DFT results

Crystal & System & Method & Remark & Passivation energy with respect to molecular F2 for E_F at midgap of amorphous InGaZnO4 (exothermic < 0) [eV] & ΔE_pass for HF → passivated defect + 1/2 H2, E_F at midgap of a-InGaZnO4 (negative = exothermic) [eV] \\
\hline
O-deficient site (V_O) with added F close to the a-SiO2/a-InGaZnO4 interface & in the amorphous InGaZnO4, 2.2 Å away from interface 2 & HISS & one site in one model; the defect moves or rebonds away from this site; an unsure charge correction; a lower structure may be missing; not checked against measurements & -2.80 & 0.24 \\